Computed values

With r2SCAN meta-GGA, we obtain for tetragonal NbO(PO₄) a field gradient Vzz (Nb) of 0.87 ×10²¹ V/m², a field gradient's asymmetry (Nb) of 0.00, a quadrupole coupling size (Nb) of 6.72 MHz, a highest NQR line (Nb) of 1.12 MHz, a field gradient Vzz (P) of 1.28 ×10²¹ V/m² and a field gradient's asymmetry (P) of 0.00.